Calculated properties

Q: What does rev-vdW-DF2 give for Ru(CH2CHCHCH)(CO)3 on Ru(0001)?
A: The shortest bond from adsorbate Ru to surface Ru is 2.53 Å, the shortest bond from adsorbate C to surface Ru is 1.95 Å, the shortest bond from adsorbate H to surface Ru is 1.89 Å, the C-H bond length within the adsorbate is 1.19 Å, the longest C-C bond length within the adsorbate is 1.45 Å and the longest Ru-C bond length within the adsorbate is 2.53 Å.